ωB97M-V//ωB97X-D3(BJ) predicts that the gas-phase protolysis Nb(N(CH3)2)5 + CH3OH → Nb(N(CH3)2)4(CH3O) + HN(CH3)2 has a ratio of the Eckart tunneling-corrected to the uncorrected rate constant for the highest TS at 100 °C of 1, a ratio of the Eckart tunneling-corrected to the uncorrected rate constant for the highest TS at 200 °C of 1, a ratio of the Eckart tunneling-corrected to the uncorrected rate constant for the highest TS at 300 °C of 1 and a ratio of the Eckart tunneling-corrected to the uncorrected rate constant for the highest TS at 400 °C of 1.
binary-encounter-Bethe (BEB) theory on Hartree-Fock orbitals with an ωB97M-V threshold predicts that gaseous W(CO)5(py) (name: pentacarbonyl(pyridine)tungsten) (remark: not checked against measurements; its ionization threshold is unsure) has a total electron-impact ionization cross section Q_ion(8 eV) of 0.290 Å², a total electron-impact ionization cross section Q_ion(10 eV) of 1.63 Å², a total electron-impact ionization cross section Q_ion(12 eV) of 3.01 Å², a total electron-impact ionization cross section Q_ion(15 eV) of 5.14 Å², a total electron-impact ionization cross section Q_ion(20 eV) of 9.76 Å² and a total electron-impact ionization cross section Q_ion(30 eV) of 18.8 Å².
GGA-PBEsol predicts that monoclinic (P21/c) HfO2 with N on 3.12% of the anion sites and compensating vacancies on 1.56% of the O sites (clamped to the polar phase's (111) plane at 0% biaxial strain, in its own lowest orientation, Hf32O61N2 cell) (remark: not checked against measurements; the monoclinic phase is strongly distorted) has an energy above the polar Pca2_1 film of 32.2 meV per formula unit.
HISS predicts that substitutional carbon on the nitrogen site in zinc-blende boron nitride (total magnetic moment 0 μB for q = +1 and 1 μB for q = 0) has a ΔQ (+1/0) of 1.05 amu^½ Å and a ΔR_max between charge states +1 and 0 of 0.22 angstrom.
PBEsol on HSE06 geometries predicts that substitutional tungsten on the tin site in rutile stannic oxide [P42/mnm] (charge +1, spin 1/2, about D2h symmetry, nucleus: Sn with 6 O at 2.05 to 2.10 Å, 3.22 Å from the atom with the most spin, mean of 2 alike) (remark: sensitive to the k-mesh; the isotropic part lacks core polarization) has an isotropic ¹¹⁹Sn hyperfine coupling constant A_iso of -2020 MHz and an anisotropic part (A∥ − a)/2 of the ¹¹⁹Sn hyperfine interaction of -18.4 MHz.
HSE06 hybrid DFT gives a hydrogen–zinc defect pair (H(i)–Zn(Al)) in 2H-aluminum nitride (charge +1, spin 1/2, about Cs symmetry, nucleus: Zn with 1 H at 1.85 Å, 3 N at 1.89 to 2.04 Å and 2 Al at 2.62 to 2.63 Å, part of the defect, 2.04 Å from the atom with the most spin) (remark: the isotropic part lacks core polarization) a ⁶⁷Zn isotropic hyperfine interaction A_iso of -82.8 MHz and an axial component (A∥ − A_iso)/2 of the ⁶⁷Zn hyperfine tensor of 9.37 MHz.
LAK on r²SCAN geometries gives an O atom (neighbours Ga at 1.80 Å (which has 4 O), Zn at 1.98 Å (4 O), In at 2.09 Å (5 O); 2.94 Å from the defect) at interstitial H (charge -1; as H on metal; nearest metals In at 2.0 Å, In at 2.0 Å, Ga at 2.6 Å, Zn at 3.2 Å and In at 3.3 Å) in amorphous In-Ga-Zn oxide (In:Ga:Zn = 2:3:1) (remark: such values missed their lab check; a learned potential made the glass; usually not the lowest form at this charge) a C_Q (e²qQ/h) of ¹⁷O of -4.82 MHz and an electric-field-gradient (EFG) asymmetry η of 0.71.
GGA-PBEsol gives a monolayer of TiOF2 isostructural with NbOI2 (zero polar displacement, variable-cell relaxed) (remark: not checked against measurements; the polar form is unstable) an E_tot − E_tot(polar) of 112.48 meV per 8-atom cell.
r2SCAN meta-GGA gives interstitial Zn in amorphous W39Si23N38 (initial guess: largest voids, structure relaxed, mean across sites) (remark: this method missed its lab check; a learned potential made the glass; the glass settled further at some sites; single hops understate the barrier to diffusion) a lowest hopping barrier (single jump) of 1.43 eV.
DD-PBE0 on HSE06 geometries predicts that a zirconium–zirconium defect pair (Zr(Hf)–Zr(Hf)) in o-hafnia [Pca21] (charge state -1, total spin 1/2, approximate point group C1) (remark: the electron may be partly the host's own) has a total net spin on hafnium atoms of 0.10 electrons, a total net spin on oxygen atoms of 0.31 electrons and a total net spin on zirconium atoms of 0.59 electrons.
harmonic transition-state theory on RPBE//rev-vdW-DF2 predicts that the surface reaction SiH4* → SiH3* + H* over CoSi(100) (Co/Si termination) at an iPr-dad coverage of 0.6 per nm² (1.56 nm² cell, iPr-dad: 1,4-diisopropyl-1,4-diazabutadiene) (remark: an adsorbed state may be short-lived; the saddle has no imaginary mode on a rigid slab; the saddle is mainly another motion than the bond's breaking) has a log10 of the forward rate constant in s⁻¹ at 200 °C of 10.5, a log10 of the forward rate constant in s⁻¹ at 300 °C of 10.8 and a log10 of the forward rate constant in s⁻¹ at 400 °C of 11.0.
rev-vdW-DF2 gives cyclo-C(CH2)CHCHCHCH_ads at the Hf/N-terminated HfN(100) surface a minimum bond length from adsorbed-species carbon to surface hafnium of 2.34 angstrom and a longest C-C bond length in the adsorbate of 1.46 angstrom.